Simulation summary

1. orthorhombic Sr$_{5}$Si$_{3}$ [Fmmm, #69], neutral missing Si atom (8-fold site), 32-atom cell, Si-rich: PET-OMat-S (machine-learned potential) defect formation energy 1.46 eV
2. AuCu3Sn4 [C2], neutral Sn-on-Au antisite, 32-atom cell, from the pure elements: MACE-MPA-0 (machine-learned potential) defect formation energy 1.03 eV
3. hexagonal TiNbCN [P$\bar{6}$m2, #187], neutral missing N atom (next to 1 Nb and 4 Ti), 36-atom cell, from the pure elements: r²SCAN+rVV10 defect formation energy 3.64 eV
4. monoclinic Ga$_{3}$Al$_{2}$P$_{2}$As$_{3}$ [Cm, #8], neutral As on the P site (next to 3 Al and 1 Ga), 30-atom cell, from the pure elements: PW91 (remark: doubtful: it includes the strain energy of another functional's geometry) defect formation energy 0.32 eV
5. cubic NaCu$_{2}$ [Fd$\bar{3}$m, #227], neutral missing Na atom, 48-atom cell, Cu-rich: PET-MAD-S 1.6 (machine-learned potential) defect formation energy 1.38 eV
6. orthorhombic Al$_{3}$PAs$_{2}$ [Imm2, #44], neutral missing Al atom (next to 2 As and 2 P), 30-atom cell, from the pure elements: PBE+D3 (remark: doubtful: it includes the strain energy of another functional's geometry) defect formation energy 4.69 eV
7. monoclinic Mo$_{3}$VS$_{7}$Se [Cm, #8], neutral missing S atom (site 4 of 7), 24-atom cell, from the pure elements: LDA (remark: doubtful: it includes the strain energy of another functional's geometry) defect formation energy 3.57 eV
8. scheelite-type HfGeO$_{4}$, neutral missing O atom, 24-atom cell, from the pure elements: LDA (remark: doubtful: it includes the strain energy of another functional's geometry) defect formation energy 4.56 eV
9. triclinic ordered Sb$_{2}$Se$_{1.5}$Te$_{1.5}$ [P$\bar{1}$, #2], neutral missing Sb atom (site 1 of 2), 30-atom cell, from the pure elements: r²SCAN+rVV10 (remark: doubtful: it includes the strain energy of another functional's geometry) defect formation energy 1.19 eV
10. tetragonal AuGaGeSe$_{4}$ [I$\bar{4}$, #82], neutral missing Se atom, 35-atom cell, from the pure elements: PET-OMat-S (machine-learned potential) defect formation energy 1.28 eV
11. trigonal ordered Sn$_{0.125}$Ge$_{0.875}$ [P3m1, #156], neutral missing Ge atom (site 1 of 7), 32-atom cell, Sn-rich: MACE-MPA-0 (machine-learned potential) defect formation energy 2.01 eV
12. hexagonal WMoSe$_{2}$Te$_{2}$ [P$\bar{6}$m2, #187], neutral missing Se atom, under -0.75% of biaxial strain in the (0001) plane (on the ordered crystal's own axes), 24-atom cell, from the pure elements: rev-vdW-DF2 defect formation energy 3.26 eV